[DFT (r2SCAN)] amorphous Ga₂O₃, Ga atom (neighbours O at 1.81, 1.85, 1.86 and 1.86 Å; nearest metal Ga at 2.76 Å; 4.61 Å from the defect) at an O vacancy holding one H (charge 0; as H on metal; the missing O was bonded to 3 Ga; nearest metals Ga at 1.7 Å, Ga at 2.5 Å, Ga at 2.7 Å, Ga at 3.2 Å and Ga at 3.7 Å) (remark: not checked against measurements; a learned potential made the glass; this method's Ga and In couplings were 30 to 70% too small in two measured radicals; the isotropic part lacks core polarization; this form is never the stable one in HSE06): ⁶⁹Ga isotropic hyperfine coupling constant = 38.9 MHz, ⁶⁹Ga principal hyperfine coupling (smallest in magnitude) = 36.8 MHz, ⁶⁹Ga hyperfine coupling Ayy (intermediate-magnitude principal value) = 37.0 MHz, principal value of A(⁶⁹Ga) with the largest magnitude = 42.8 MHz